DFT results

LAK on r2SCAN geometries run on amorphous InGaZnO4 (cooled at 270 K/ps), In atom (neighbours O at 2.12, 2.14, 2.16, 2.19, 2.27 and 2.34 Å; nearest metal Zn at 2.89 Å; 4.63 Å from the defect) at an O vacancy holding one H (charge 0; as H on metal; the missing O was bonded to 1 In, 1 Ga and 1 Zn; nearest metals Zn at 1.7 Å, In at 2.1 Å, Ga at 2.5 Å, Zn at 3.2 Å and Zn at 3.5 Å) (remark: not checked against measurements; a learned potential made the glass; the isotropic part lacks core polarization; this form is never the stable one in HSE06) finished: isotropic ¹¹⁵In hyperfine coupling = 42.2 MHz, principal ¹¹⁵In hyperfine value (smallest in size) = 41.6 MHz, principal ¹¹⁵In hyperfine value (middle in size) = 42.0 MHz, principal ¹¹⁵In hyperfine value (largest in size) = 43.1 MHz